We ran SCAN on α-tellurium dioxide (remark: doubtful: it includes the strain energy of another functional's geometry) and found that its formation energy is -1.15 eV per atom. Measurements on it find a formation enthalpy of -77.1 kcal/mol (298 K).
When Ni4In7Sb (R3m) is calculated with PBE, the formation energy is -0.14 eV per atom.
We ran LDA on Ni₆GaBi (Pmm2, orthorhombic) (remark: doubtful: it includes the strain energy of another functional's geometry) and found that its formation energy is 0.00 eV per atom.
We ran r²SCAN on InGa3AlSb5 (Imm2) (remark: doubtful: it includes the strain energy of another functional's geometry) and found that its formation energy is -0.21 eV per atom.
We ran LDA on beta-magnesium chloride (P3̄m1, trigonal) and found that its formation energy is -2.16 eV per atom. When MgCl2 (chlormagnesite, R-3m) is measured, the formation enthalpy is -641.3 kJ/mol, or -2.216 eV/atom (298.15 K).
When TiTaNi₄ (F4̄3m, cubic) is calculated with rSCAN (remark: doubtful: it includes the strain energy of another functional's geometry), the formation energy is -0.27 eV per atom.
When LiRhIn₂ (Fm3̄m, cubic) is calculated with LDA, the formation energy is -0.47 eV per atom.
We ran PBE on HfSi₂O₆ (C222, orthorhombic) and found that its formation energy is -2.86 eV per atom.